When Pd$_5$AgSn$_3$ [P6$_3$/mcm] is calculated with TM, the density of states within about 0.4 eV of the Fermi level is 0.350 states/eV per atom.

When the neutral Al vacancy (V$_\text{Al}$) (site 2 of 4) in Ga$_2$Al$_2$N$_3$As [P1] (cell size N$_{atoms}$ = 32) is calculated with DFT-r2SCAN, the density of states within about 0.4 eV of the Fermi level is 0.049 states/eV per atom.